Computed values

gas-phase dissociation Zn(nPr)⁺ → Zn⁺ + nPr by ωB97M-V//ωB97X-D3(BJ) (remark: not checked against measurements) -> dissociation energy at 0 K 3.04 eV
gas-phase dissociation MoCpMe(CO)3⁻ (rearranged) → MoCp(CO)3 + CH3⁻ by ωB97M-V//ωB97X-D3(BJ) (remark: not checked against measurements) -> dissociation energy at 0 K 2.64 eV
gas-phase dissociation MoO2Me⁻ → MoO2⁻ + CH3 by ωB97M-V//ωB97X-D3(BJ) (remark: not checked against measurements; a ground state's spin is unsure) -> dissociation energy at 0 K 2.90 eV
gas-phase fragmentation [Se(NH2)]⁺ → Se⁺ + NH2 by ωB97M-V//ωB97X-D3(BJ) (remark: not checked against measurements; spin-contaminated) -> dissociation energy at 0 K 3.93 eV